Simulation summary

crystal; symmetry; case; functional; result
MnAu3B2C2; P-6m2, no. 187; same cell size and shape as MnRh3B2C2; PBEsol; "DOS near EF (about ±0.2 eV) 0.345 states/eV per atom; near-EF spin polarization -25.31 %; largest on-site spin moment 1.271 Bohr magnetons"
W2CO; Cc, no. 9; pressurized to 2 GPa; PBE; DOS near EF (about ±0.4 eV) 0.416 states/eV per atom